DFT results

| Crystal | Symmetry | System | Functional | Remark | Surface formation energy [J/m^2] |
|---|---|---|---|---|---|
| MgBeSe2 | Pna21 | (010) surface | r2SCAN+rVV10 | - | 0.6 |
| LuMgAlO4 | Pnma | (100) surface | r²SCAN | - | 1.5 |
| CuSn4S8 | F-43m | (110) surface | r²SCAN | - | 0.2 |
| (301)-oriented AgInGeS4 surface | #82 | - | r²SCAN | - | 0.5 |
| (101)-oriented Na2BeSiSe4 surface | #82 | - | r²SCAN | perhaps lowered by a distortion | 0.3 |
| Ta3Be2Si | Pnma | (102) surface | r²SCAN | - | 3.1 |
| HfTaB3 (hafnium tantalum boride) | #63 | (101) face | r²SCAN | - | 3.2 |
| IrPt3Si2 (iridium platinum silicide) | #31 | (100) face | r²SCAN | - | 2.0 |
| (010)-oriented CsNbB2O6 surface | #31 | - | r²SCAN | - | 0.4 |
| (110)-oriented Zr2NbO2N3 surface | #63 | - | r²SCAN | - | 1.0 |
| NaTa3N4 (sodium tantalum nitride) | #164 | (01-13) face | r²SCAN | - | 1.3 |
| (0001)-oriented 211 MAX phase vanadium aluminum carbide surface | - | - | r²SCAN | - | 2.5 |